DFT results

A Ni-for-Cu substitution (next to 6 Co and 6 Cu) in Co$_{3}$Cu$_{4}$ in R$\bar{3}$m, No. 166 (dopant: Ni, 6.25%) was studied in DFT (PBEsol), where its electronic DOS in a window of about ±0.4 eV centered on the Fermi energy equals 0.934 states/eV per atom, its spin polarization around the Fermi energy equals -59.82 %, its total spin magnetic moment of the cell equals 19.38 μ_B and its maximum site-projected spin moment equals 1.655 μ_B.
Within DFT (PBEsol), a GdCu$_{2}$Si$_{2}$(100) slab in I4/mmm, No. 139 (7.9 Å thick film) is found to have a spin polarization around the Fermi energy of -0.49 % and a maximum site-projected spin moment of 6.811 μ_B.
Within r2SCAN+rVV10, a Ba$_{2}$SrSn$_{2}$Sb$_{4}$(010) slab in C2/m, No. 12 (5.3 Å thick film) is found to have a surface energy per unit area of 0.52 J m⁻².
Within DFT (r2SCAN), substitutional Au in gray antimony (Sb) (sublattice concentration 1/32) is found to have a ΔE$_{sub}$ of 0.63 eV.